DFT results

Q: What does PET-OMAD-S (machine-learned potential) give for a neutral Au-site vacancy (site 1 of 2) in Ag3Au3Sn2 (space group Amm2) (relative to the pure elements, supercell of 32 atoms)?
A: The defect formation energy is 0.34 eV.

Q: What does revPBE give for a (0001) slab of 4H-silver (16.3 Å thin film)?
A: The DOS near E_F (about ±0.2 eV) is 0.286 states/eV per atom.

Q: What does rigid-ion Morse (force field) give for the (110) surface of TiSiO4 (space group I41md) (6.6 Å film)?
A: The specific surface energy is 1.52 J m-2.

Task: estimate the rev-vdW-DF2 result for a 2D sheet of boron nitride (space group P-6m2) (2 monolayers) (remark: doubtful).
Answer: IP 6.03 eV

Q: What does r²SCAN give for a Zr dopant on a Sc site (site 2 of 2) in LaO6RuSc2 (space group R3) (Zr doping level: 12.5%) (remark: doubtful: the cell isn't fully relaxed)?
A: The net spin magnetic moment per cell is 3 μ_B and the largest atomic spin magnetic moment is 0.624 μ_B.

Q: What does LDA give for a (010) slab of β-tungsten diphosphide (16.8 Å thin film)?
A: The work function φ is 5.14 eV.

Q: What does RPBE give for Cd substituting for Ga in ScCu2GaO4 (space group P-3m1) (1 in 4)?
A: The net spin magnetic moment per cell is 0.993 μ_B and the largest atomic spin magnetic moment is 0.095 μ_B.

Task: estimate the PET-MAD-S 1.6 (machine-learned potential) result for the (010) surface of TaMo (space group Cmmm) (7.0 Å film).
Answer: specific surface energy 2.68 J m-2

Q: What does PET-OMAD-S (machine-learned potential) give for Ga2Al2Sb3As (space group Fmm2)?
A: The bulk modulus B_0 is 54 GPa.

Q: What does PBE+D3 give for AlInN2 (space group P3m1) (remark: doubtful: it includes the strain energy of another functional's geometry)?
A: The heat of formation is -0.62 eV atom⁻¹.

Q: What does PBE give for a (11-20) slab of AuPdSn2 (space group P-3m1) (8.3 Å thin film) (remark: doubtful)?
A: The DOS near E_F (about ±0.2 eV) is 0.528 states/eV per atom.

Task: estimate the HSE06@PBE result for neutral antisite In on the Al sublattice (site 1 of 4) in Al4GaInN6 (space group P3m1) (36-atom simulation cell).
Answer: calculated energy separation between the highest filled and lowest empty states 2.667 eV

Q: What does PET-OMAD-S (machine-learned potential) give for a Ta dopant on a Mo site in MoO6W (space group P4mm) (1/4 substitution)?
A: The substitutional energy is -1.72 eV.

Q: What does PBE give for a (100) slab of InLi3 (space group I4/mmm) (8.4 Å thin film)?
A: The calculated E_g is 0.00 eV.

Task: estimate the r²SCAN result for Mg4P4PbSn (space group I-42m).
Answer: average volume per atom 21.5 Å³ per atom

Task: estimate the PBE+D3(BJ) result for a (11-20) slab of Mg2STe2Zn (space group P3m1) (4.3 Å thin film).
Answer: IP 5.73 eV

Q: What does r²SCAN give for a (001) slab of cristobalite-type germanium dioxide (space group P4_12_12) (9.0 Å thin film)?
A: The nearest-neighbor distance averaged over all atoms is 1.718 angstrom, the z_max − z_min of the slab's atomic positions is 8.200 angstrom and the minimum interatomic distance is 1.628 angstrom.

Q: What does SevenNet-0 (machine-learned potential) give for BaO8Sr3Zr2 (space group Amm2)?
A: The highest phonon frequency at q = 0 for the cell used in the calculation is 803.0 1/cm.

Q: What does PBEsol+D3(BJ) give for a 2D sheet of 1T-SSeSn (3 monolayers) (remark: doubtful)?
A: The electron affinity is 4.96 eV.

Q: What does rev-vdW-DF2 give for a sheet of GeSiO3 (space group R-3) (2 layers)?
A: The electron effective mass m* is 1.03 m_e.

Experimentally, HfTiO4 (orthorhombic, Pbcn) has a refractive index of 2.08 (film, at 550 nm, as deposited, XPS Hf:Ti 0.48:0.52).
Task: estimate the PBEsol result for hafnium titanate (space group P2_1/m).
Answer: average ε_∞ 3.580 and directionally averaged long-wavelength refractive index 1.892

Q: What does PW91 give for TiAlAs (space group Fdd2) (remark: doubtful: it includes the strain energy of another functional's geometry)?
A: The heat of formation is -0.55 eV atom⁻¹.

Task: estimate the rev-vdW-DF2 result for a neutral Li interstitial defect in Mo2NbS8W (space group Pmm2) (24-atom simulation cell) (remark: doubtful: the cells may differ in a second way, such as a distortion that only some of them made, so their differences needn't come from the stated change).
Answer: DOS near E_F (about ±0.4 eV) 0.182 states/eV per atom

Q: What does PBE give for the (101) surface of Li4WO4 (space group I4/m) (8.8 Å film)?
A: The electron affinity is 2.11 eV.

Q: What does PBE give for Fe2SbAsS2 (space group P21) (remark: doubtful)?
A: The electron effective mass m* is 1.02 m_e.

Q: What does LDA give for a (110) slab of MgS2Sn (space group P4/mmm) (8.4 Å thin film)?
A: The calculated E_g is 0.00 eV.

Q: What does SevenNet-0+D3(BJ) (machine-learned potential) give for a (11-20) slab of CdSe2Zn (space group P3m1) (8.3 Å thin film)?
A: The specific surface energy is 0.43 J m-2.

Task: estimate the LDA result for a neutral C-site vacancy in Ba2CLi2S (space group P-6m2) (24-atom simulation cell) (remark: doubtful: the moment doesn't fit the electron count, so bands are partly filled on this k-mesh).
Answer: net spin magnetic moment per cell 0.890 μ_B and largest atomic spin magnetic moment 0.015 μ_B

Q: What does AM05 give for Mg2O8SiSnZn2 (space group Imm2)?
A: The mixing energy relative to MgZnSnO4 and MgZnSiO4 in the Imma structure is 31.71 meV/atom.

Task: estimate the PET-OMat-S (machine-learned potential) result for C2NbTa (space group P-6) (remark: doubtful: the cell's symmetry or starting geometry may have kept it from a lower structure).
Answer: elastic constant C44 124.8 GPa and Hill-averaged Poisson ratio 0.290

In experiments on TeO2 (P41212), the formation enthalpy is -77.75 kcal/mol (298 K).
Task: estimate the PBEsol result for γ-TeO2 (space group P212121) (remark: doubtful: it includes the strain energy of another functional's geometry).
Answer: heat of formation -1.09 eV atom⁻¹

Q: What does PBEsol give for the (010) surface of Al6As3SbP2 (space group Cm) (18.1 Å film)?
A: The calculated E_g is 0.61 eV.